Computed values

Calculations on substitutional Si on the C site at the 90° Shockley partial dislocation in C (carbon) (Fd-3m) (Burgers vector 1/6⟨112⟩, line along ⟨110⟩, glide plane (111), core structure: glide set, with the double-period reconstruction, one defect per 10.1 Å of line) with HSE06 on r2SCAN geometries (remark: not checked against measurements) yield a lowest-formation-energy charge state in the dislocation core, E_F at midgap of 0.00 e, a lowest-formation-energy charge state in the bulk crystal, E_F at midgap of 0.00 e, a charge transition level ε(0/-1) at the dislocation core, relative to the bulk VBM of 3.94 eV and a charge transition level ε(-1/-2) at the dislocation core, relative to the bulk VBM of 4.55 eV.

With HSE06 on r2SCAN geometries, we obtain for substitutional Mg on the Si site at a pure-edge threading dislocation (b = a) in SiC (carborundum) (P6_3mc) (4H polytype, Burgers vector 1/3⟨11-20⟩, line along [0001], glide plane (1-100), lowest core structure found, one defect per 10.1 Å of line) (remark: not checked against measurements) a lowest-formation-energy charge state in the dislocation core, E_F at midgap of 0.00 e, a lowest-formation-energy charge state in the bulk crystal, E_F at midgap of -2 e, a charge transition level ε(+1/0) at the dislocation core, relative to the bulk VBM of 1.06 eV, a charge transition level ε(0/-2) at the dislocation core, relative to the bulk VBM of 1.83 eV, a charge transition level ε(+1/0) in the bulk, relative to the VBM of 0.34 eV and a charge transition level ε(0/-1) in the bulk, relative to the VBM of 0.69 eV.

Calculations on substitutional Cd on the Ga site at the As-core 90° Shockley partial in GaAs (gallium(III) arsenide) (F-43m) (Burgers vector 1/6⟨112⟩, line along ⟨110⟩, glide plane (111), core structure: glide set, with the double-period reconstruction, one defect per 16.0 Å of line) with HSE06 on r2SCAN geometries (remark: not checked against measurements) yield a lowest-formation-energy charge state in the dislocation core, E_F at midgap of -1 e and a lowest-formation-energy charge state in the bulk crystal, E_F at midgap of -1 e.

With HSE06 on r2SCAN geometries, we obtain for substitutional Pd on the Si site at the 30° Shockley partial dislocation in Si (elemental silicon) (Fd-3m) (Burgers vector 1/6⟨112⟩, line along ⟨110⟩, glide plane (111), core structure: glide set, with its core atoms paired along the line, one defect per 15.4 Å of line) (remark: not checked against measurements) a lowest-formation-energy charge state in the dislocation core, E_F at midgap of 0.00 e, a lowest-formation-energy charge state in the bulk crystal, E_F at midgap of 0.00 e, a charge transition level ε(0/-1) at the dislocation core, relative to the bulk VBM of 0.78 eV, a charge transition level ε(-1/-2) at the dislocation core, relative to the bulk VBM of 1.05 eV, a charge transition level ε(+2/+1) in the bulk, relative to the VBM of 0.07 eV and a charge transition level ε(+1/0) in the bulk, relative to the VBM of 0.36 eV.